DFT results

[r²SCAN+rVV10] film of cubic HfC(100) on rhombohedral BaSnF6(10-10) (remark: this method failed a lab check: work of separation): work per unit area to separate the interface into two free surfaces = 0.863 J/m^2
[r²SCAN+rVV10] film of Td-TaIrTe4(001) on hexagonal SrCuAs(10-12): smallest cross-interface atomic separation = 2.59 angstrom, dipole-induced potential shift at the interface = 1.29 eV
[r²SCAN+rVV10] film of monoclinic ScAl3N4(010) [wurtzite (11-20)] on tetragonal Ga2AsP(100) [zincblende (110)]: work per unit area to separate the interface into two free surfaces = 1.28 J/m^2, smallest cross-interface atomic separation = 1.76 angstrom, dipole-induced potential shift at the interface = -1.14 eV
[r²SCAN+rVV10 with HSE06 band edges] tetragonal Ba2HfS4(001)/cubic Si(100), coincidence cell 4: valence-band edge of Ba2HfS4 above that of Si = -1.88 eV, conduction-band edge of Ba2HfS4 above that of Si = -1.37 eV
[a dielectric-dependent hybrid + SOC] Ba0.5Pb0.5SnO3/SrZr0.75Ti0.25O3 heterostructure, coherently strained to (001)-oriented BaTiO3: valence-band edge of Ba0.5Pb0.5SnO3 above that of SrZr0.75Ti0.25O3 = 0.548 eV, calculated E_g(Ba0.5Pb0.5SnO3) = 3.15 eV, calculated E_g(SrZr0.75Ti0.25O3) = 4.86 eV
[HSE06] trigonal BiGeTe3 (P-31m, #162): calculated band gap = 0.83 eV
[r²SCAN+rVV10 with HSE06 band edges] tetragonal MoSi2(001)/sulvanite-type Cu3VSe4(100) (remark: this method failed a lab check: a barrier's change between two metals on one substrate): n-type barrier height = 0.640 eV, p-type barrier height = 1.06 eV
[r²SCAN+rVV10] P4/mbm Hf3Ge2(100) on Fm-3m ZrC(100): work per unit area to separate the interface into two free surfaces = 2.76 J/m^2, smallest cross-interface atomic separation = 2.14 angstrom, Φ(Hf3Ge2) − Φ(ZrC) = -0.494 eV